1. gaseous SbO(OH), name: hydroxooxoantimony: ωB97M-V//ωB97X-D3(BJ) Sb 5p weight in the excess-electron MO of the relaxed anion 70 %, O 2p weight in the excess-electron MO of the relaxed anion 26 %, excess-electron orbital weight outside the occupied free-atom shells (relaxed anion) 5 %, RMS radius of the excess-electron orbital in the relaxed anion 2.0 Å
2. CH3CH2C(C)(O)CHCC adsorbed on the Ru (10-15) facet: rev-vdW-DF2 Bader charge on the adsorbate (net) -1.67 e, adsorption-induced work function change at a coverage of one adsorbate per 1.35 nm² -0.13 eV, highest harmonic vibrational frequency of the adsorbate 3015 cm-1